Simulation summary

crystal; system; theory; remark; result
an isolated pair of neutral As and Re atoms; lowest electronic state found, relative to the separate atoms; scalar-relativistic r2SCAN; "not checked against measurements; lacks spin-orbit coupling, which matters here"; "interaction energy (1.6 Å apart) 8.988 eV; interaction energy (1.8 Å apart) 0.515 eV; interaction energy (2 Å apart) -2.302 eV; interaction energy (2.2 Å apart) -2.808 eV"
single gas-phase pair of neutral Li and Ne atoms; lowest electronic state found, relative to the separated-atom limit; scalar-relativistic Hartree-Fock; not checked against measurements; "interaction energy (0.6 Å apart) 73.63 eV; interaction energy (0.7 Å apart) 45.02 eV; interaction energy (0.8 Å apart) 27.03 eV; interaction energy (0.9 Å apart) 16.17 eV; interaction energy (1 Å apart) 9.691 eV; interaction energy (1.1 Å apart) 5.834 eV"
an isolated pair of neutral B and Xe atoms; lowest electronic state found, relative to the separate atoms; scalar-relativistic r2SCAN; not checked against measurements; "interaction energy (1 Å apart) 67.23 eV; interaction energy (1.1 Å apart) 45.97 eV; interaction energy (1.2 Å apart) 31.13 eV; interaction energy (1.3 Å apart) 20.91 eV; interaction energy (1.4 Å apart) 14.02 eV; interaction energy (1.5 Å apart) 9.437 eV"
single gas-phase pair of neutral Be and Kr atoms; lowest electronic state found, relative to the separated-atom limit; scalar-relativistic PBE0; not checked against measurements; "interaction energy (0.8 Å apart) 89.56 eV; interaction energy (0.9 Å apart) 60.94 eV; interaction energy (1 Å apart) 41.48 eV; interaction energy (1.1 Å apart) 28.13 eV; interaction energy (1.2 Å apart) 19.09 eV; interaction energy (1.3 Å apart) 13.04 eV"
an isolated pair of neutral Co and Ba atoms; lowest electronic state found, relative to the separate atoms; scalar-relativistic ωB97M-V; not checked against measurements; "interaction energy (0.3 Å apart) 9136.1 eV; interaction energy (0.35 Å apart) 6134.6 eV; interaction energy (0.4 Å apart) 4302.7 eV; interaction energy (0.45 Å apart) 3045.7 eV; interaction energy (0.5 Å apart) 2169.2 eV; interaction energy (0.6 Å apart) 1177.0 eV"
single gas-phase pair of neutral Rh and Ba atoms; lowest electronic state found, relative to the separated-atom limit; scalar-relativistic PBE0; not checked against measurements; "interaction energy (1.4 Å apart) 36.69 eV; interaction energy (1.5 Å apart) 21.03 eV; interaction energy (1.6 Å apart) 11.09 eV; interaction energy (1.8 Å apart) 1.014 eV; interaction energy (2 Å apart) -2.443 eV; interaction energy (2.2 Å apart) -3.159 eV"
single gas-phase pair of neutral As and In atoms; lowest electronic state found, relative to the separated-atom limit; scalar-relativistic r2SCAN; not checked against measurements; "interaction energy (1.3 Å apart) 44.68 eV; interaction energy (1.4 Å apart) 28.62 eV; interaction energy (1.5 Å apart) 18.17 eV; interaction energy (1.6 Å apart) 11.28 eV; interaction energy (1.8 Å apart) 3.683 eV; interaction energy (2 Å apart) 0.496 eV"
homonuclear pair of neutral yttrium atoms in isolation; lowest electronic state found, relative to the separated-atom limit; scalar-relativistic LDA; not checked against measurements; "interaction energy (1.3 Å apart) 57.61 eV; interaction energy (1.4 Å apart) 37.83 eV; interaction energy (1.5 Å apart) 24.61 eV; interaction energy (1.6 Å apart) 15.70 eV; interaction energy (1.8 Å apart) 5.415 eV; interaction energy (2 Å apart) 0.721 eV"
single gas-phase pair of neutral Ti and Pd atoms; lowest electronic state found, relative to the separated-atom limit; scalar-relativistic ωB97M-V; not checked against measurements; "interaction energy (0.25 Å apart) 10386.0 eV; interaction energy (0.3 Å apart) 6839.0 eV; interaction energy (0.35 Å apart) 4584.7 eV; interaction energy (0.4 Å apart) 3205.0 eV; interaction energy (0.45 Å apart) 2309.4 eV; interaction energy (0.5 Å apart) 1704.8 eV"
single gas-phase pair of neutral Ca and Hg atoms; lowest electronic state found, relative to the separated-atom limit; scalar-relativistic CCSD(T); not checked against measurements; "interaction energy (3 Å apart) 0.201 eV; interaction energy (3.25 Å apart) 0.050 eV"
single gas-phase pair of neutral Se and Os atoms; lowest electronic state found, relative to the separated-atom limit; scalar-relativistic CCSD(T); "not checked against measurements; lacks spin-orbit coupling, which matters here"; "interaction energy (1.1 Å apart) 128.1 eV; interaction energy (1.2 Å apart) 79.29 eV; interaction energy (1.3 Å apart) 48.43 eV; interaction energy (1.4 Å apart) 28.80 eV; interaction energy (1.5 Å apart) 16.25 eV; interaction energy (1.6 Å apart) 8.279 eV"
single gas-phase pair of neutral Be and Na atoms; lowest electronic state found, relative to the separated-atom limit; scalar-relativistic Hartree-Fock; not checked against measurements; "interaction energy (1.2 Å apart) 9.391 eV; interaction energy (1.3 Å apart) 7.487 eV; interaction energy (1.4 Å apart) 6.073 eV; interaction energy (1.5 Å apart) 4.916 eV; interaction energy (1.6 Å apart) 3.967 eV; interaction energy (1.8 Å apart) 2.556 eV"